DFT results

Q: What does HSE06 ΔSCF on r2SCAN geometries give for a Zn atom (neighbours O at 1.91, 1.97 and 2.03 Å; H at 1.67 Å; nearest metal Ga at 3.08 Å; 1.58 Å from the defect) at an O vacancy holding one H (charge -1; as H on metal; the missing O was bonded to 2 In, 1 Ga and 1 Zn; nearest metals Zn at 1.6 Å, Ga at 2.2 Å, In at 2.4 Å, Ga at 3.1 Å and In at 3.3 Å) in amorphous InGaZnO4 (remark: not checked against measurements; a learned potential made the glass; metals trap two of the electrons, and in HSE06 such forms are almost never as stable as charge +1; without the cell's charged background, about 0.2 eV higher per unit of positive charge)?
A: The core-level Zn 2p binding-energy shift (relative to its element's mean in the defect-free film) is -0.12 eV.